Compound, Symmetry, System, Functional, Remark, Mean electron mass [electron masses]
Cu2AuInTiSe4, P-42m, -, r2SCAN, -, 0.79
Ca3OTe2, P-3m1, -, M06-SX, -, 0.33
Mg4SeSTe2, Ama2, -, PBEsol, -, 0.21
In2AlPAs2, Pm, -1% [001] uniaxial strain, PBEsol, -, 0.04
Ga4BP5, R3m, 3 GPa, HSE06, -, 0.26
CsPbI3, Cmcm, -, PBEsol, doubtful, 0.43
MgPb3SnTe5, R3m, -, r2SCAN, -, 0.16
HfWO5, Pm, under biaxial strain of +2% in the (001) plane, r2SCAN, doubtful, 1.12
MgTaVO6, Cm, -, mBJ, doubtful, 2.77
beta-O, R-3m, +2% biaxial strain in the (0001) plane, rVV10, -, 3.11
K2CdSiTe4, Fmm2, under biaxial strain of +1.5% in the (010) plane, HSE06, doubtful, 0.63
LiIn2GaI4, P2/m, -, PBEsol, -, 0.23